When Rb2BeGeTe2Se2 (C2/c) is calculated with r2SCAN+rVV10, the mean atomic volume is 32.7 Å^3/atom. When the (100) surface of MnO (I-4m2) is calculated with r²SCAN, the Ead (intact H2, r2SCAN) is -0.13 eV. We ran r²SCAN on TlHf9TaO21 (P-1) and found that its shear modulus is 72 GPa and its tensile modulus is 186 GPa. When ZnGeSe3 (P222_1) is calculated with r²SCAN, the crystal density is 4.91 g/cm^3, the energy above the convex hull of competing phases is 14 meV/atom and the cohesive energy (E_coh) is 3.10 eV/atom. We ran r²SCAN on karrooite (MgTi2O5) and found that its electron self-trapping energy is 0.24 eV, its self-trapped electron level depth is 0.90 eV and its electron self-trapping energy at a metal or metalloid site is 0.24 eV. We ran the study of doping limits (r2SCAN, against HSE06's band edges) on LiMgInTe3 (Cc) and found that its p-type Fermi-level pinning energy above the valence-band maximum is 0.81 eV, its n-type pinning energy below the CBM is 0.75 eV and its lower of the n-type and p-type doping limits is 0.75 eV. When Hf2SnO5 (C2/c) is calculated with G0W0 from r2SCAN, the calculated direct–fundamental quasiparticle gap difference (G₀W₀, electron–hole interaction neglected) is 0.18 eV. When Sr12Ge3SiO8 (P4_2/nmc) is calculated with HSE06, the calculated band gap Eg is 1.51 eV. When the (10-1) surface of Na2(NO2)(NO3) (C2) is calculated with r²SCAN, the specific surface energy is 0.21 J/m2. When PdSn2 (Cmce) is calculated with r²SCAN, the magnetic moment per atom is 0.00 μB/atom. When LaBiO2Te (I4mm) is calculated with evGW0 from r2SCAN, the lowest direct quasiparticle bandgap at the evGW₀ level is 2.14 eV. We ran r2SCAN+rVV10 on the (010) surface of stibioclaudetite (SbAsO3) (P2_1/c) and found that its specific surface energy is 0.20 J/m2.